* Ba₂AuGa₄Ge₃ (P4̄m2, no. 115): DFT-r2SCAN shortest Ga–Ge bond length 2.64 Å, shortest Au–Ga bond length 2.66 Å, shortest Ba–Au bond length 3.49 Å
* Pb₃Te₂At₂ (C2/m, no. 12): r²SCAN+rVV10 shortest Pb–Te bond length 3.09 Å, shortest Pb–At bond length 3.30 Å
* TlTmSnBr₆ (P312, no. 149): r²SCAN+rVV10 shortest Tm–Br bond length 2.76 Å, shortest Sn–Br bond length 2.96 Å, shortest Tl–Br bond length 3.27 Å
* Sc₈PTe₄Se₃ (R3̄m, no. 166): DFT-r2SCAN shortest Sc–P bond length 2.57 Å, shortest Sc–Se bond length 2.70 Å, shortest Sc–Te bond length 2.96 Å
* Ca₂ScNi₇P₃ (I4̄m2, no. 119): DFT-r2SCAN shortest Ni–P bond length 2.18 Å, smallest nickel–nickel separation d_min 2.60 Å, shortest Sc–Ni bond length 2.60 Å, shortest Ca–P bond length 2.87 Å
* Mg₂Rh₄In₂B (I4/mmm, no. 139): DFT-r2SCAN shortest Rh–B bond length 2.02 Å, shortest Mg–B bond length 2.28 Å, shortest Rh–In bond length 2.85 Å
* C₁₄H₁₄ClN (P1̄, no. 2): r²SCAN+rVV10 shortest C–H bond length 1.08 Å, shortest C–N bond length 1.32 Å, smallest carbon–carbon separation d_min 1.37 Å, shortest C–Cl bond length 1.74 Å
* C₁₄H₁₃F₃O₅ (P1̄, no. 2): r²SCAN+rVV10 shortest H–O bond length 0.98 Å, shortest C–H bond length 1.08 Å, shortest C–O bond length 1.21 Å, shortest C–F bond length 1.33 Å, smallest carbon–carbon separation d_min 1.39 Å
* YPd₇Sb₂ (I4/mmm, no. 139): DFT-r2SCAN shortest Pd–Sb bond length 2.65 Å, shortest Y–Pd bond length 2.89 Å
* Co₂ZrIn (P6₃/mmc, no. 194): DFT-r2SCAN smallest cobalt–cobalt separation d_min 2.26 Å, shortest Co–In bond length 2.67 Å, shortest Co–Zr bond length 2.67 Å
* FeGaCl₆ (Cm, no. 8): r²SCAN+U+rVV10 shortest Ga–Cl bond length 2.11 Å, shortest Fe–Cl bond length 2.13 Å
* KCe2CuS4 (Cmcm): DFT-r2SCAN shortest Cu–S bond length 2.33 Å, shortest Ce–S bond length 2.78 Å, shortest K–S bond length 3.24 Å
* Sr₂EuSe₃ (P3̄m1, no. 164): r²SCAN+rVV10 shortest Eu–Se bond length 3.07 Å, shortest Sr–Se bond length 3.11 Å
* Na₂NpCl₅ (Cmcm, no. 63): r²SCAN+rVV10 shortest Np–Cl bond length 2.67 Å, shortest Na–Cl bond length 2.71 Å
* Sc2Ni2In (P4/mbm): DFT-r2SCAN smallest nickel–nickel separation d_min 2.48 Å, shortest Sc–Ni bond length 2.66 Å, shortest Ni–In bond length 2.83 Å
* C₁₆H₈F₄N₂S₂ (P2₁/c, no. 14): r²SCAN+rVV10 shortest C–H bond length 1.08 Å, shortest C–F bond length 1.33 Å, shortest C–N bond length 1.33 Å, smallest carbon–carbon separation d_min 1.38 Å, shortest C–S bond length 1.75 Å
* Ti₃RhIr₂ (P4/mmm, no. 123): DFT-r2SCAN shortest Ti–Rh bond length 2.69 Å, shortest Ti–Ir bond length 2.70 Å
* SrLaIn (P3m1): DFT-r2SCAN shortest La–In bond length 3.27 Å, shortest Sr–In bond length 3.28 Å, smallest strontium–strontium separation d_min 3.77 Å
* Na2ThGeSe4 (P2/m): r²SCAN+rVV10 shortest Ge–Se bond length 2.85 Å, shortest Th–Se bond length 2.87 Å, shortest Na–Se bond length 3.00 Å
* AuBr₂ (P1̄, no. 2): r²SCAN+rVV10 shortest Au–Br bond length 2.44 Å
* Sr4AgAu3 (Pmm2): DFT-r2SCAN shortest Ag–Au bond length 2.90 Å, smallest gold–gold separation d_min 2.97 Å, shortest Sr–Au bond length 3.27 Å, shortest Sr–Ag bond length 3.31 Å
* V₂Co₂Ir₂ZnAl (P4̄m2, no. 115): DFT-r2SCAN shortest Ir–Al bond length 2.53 Å, shortest V–Ir bond length 2.53 Å, shortest Co–Zn bond length 2.54 Å, shortest V–Co bond length 2.54 Å
* C₁₃H₁₂F₃IN₂ (P1̄, no. 2): r²SCAN+rVV10 shortest C–H bond length 1.08 Å, shortest C–F bond length 1.33 Å, shortest C–N bond length 1.34 Å, smallest carbon–carbon separation d_min 1.38 Å, shortest C–I bond length 2.12 Å
* ScSnF₅ (C2/c, no. 15): DFT-r2SCAN shortest Sc–F bond length 1.99 Å, shortest Sn–F bond length 2.13 Å
* NbCuGeSi (P4/nmm, no. 129): DFT-r2SCAN shortest Cu–Ge bond length 2.46 Å, smallest silicon–silicon separation d_min 2.56 Å, shortest Nb–Si bond length 2.67 Å
* Hf₃NbIn₂ (Cmmm, no. 65): DFT-r2SCAN shortest Hf–In bond length 2.98 Å, shortest Hf–Nb bond length 3.00 Å
* KCd₂SbBr₈ (P2/m, no. 10): r²SCAN+rVV10 shortest Cd–Br bond length 2.73 Å, shortest Sb–Br bond length 2.79 Å, shortest K–Br bond length 3.08 Å
* Fr₂PbO₃ (Cmcm, no. 63): DFT-r2SCAN shortest Pb–O bond length 2.05 Å, shortest Fr–O bond length 3.09 Å
* TiZnAl₆ (P4/mmm, no. 123): DFT-r2SCAN smallest aluminum–aluminum separation d_min 2.80 Å, shortest Ti–Al bond length 2.80 Å, shortest Zn–Al bond length 2.81 Å
* Y₂MgPd₃Al₄ (P4̄m2, no. 115): DFT-r2SCAN shortest Pd–Al bond length 2.45 Å, shortest Mg–Al bond length 2.67 Å, shortest Y–Pd bond length 3.15 Å
* CsCo2RhCl8 (R-3): r²SCAN+U+rVV10 shortest Co–Cl bond length 2.21 Å, shortest Rh–Cl bond length 2.35 Å, shortest Cs–Cl bond length 3.56 Å
* SrAg₉Al₂ (I4₁/amd, no. 141): DFT-r2SCAN shortest Ag–Al bond length 2.70 Å, shortest Sr–Ag bond length 3.50 Å